Simulation summary

r2SCAN predicts that an In atom (bonded to 5 O at 2.05 to 2.49 Å) in amorphous multicomponent oxide with In, Ga and Zn cations in a mole ratio of 2:1:3 (no defects, quench #3) (remark: such values missed their lab check, which had only other elements; a learned potential made the glass) has a quadrupole coupling C_Q of ¹¹⁵In of -177 MHz and a field-gradient asymmetry η of 0.60. r2SCAN gives an In atom (with a share of the trapped electrons; neighbours O at 2.08, 2.11, 2.50 and 2.56 Å; nearest metal In at 2.97 Å; 1.64 Å from the defect) at an O vacancy (charge 0; the missing O was bonded to 4 In; nearest metals In at 1.6 Å, In at 2.2 Å, In at 2.2 Å, In at 2.6 Å and In at 3.6 Å) in In-Ga-O in the amorphous phase (In:Ga at. ratio 2:1) (remark: such values missed their lab check, which had only other elements; a learned potential made the glass) a quadrupole coupling C_Q of ¹¹⁵In of 390 MHz and a field-gradient asymmetry η of 0.34.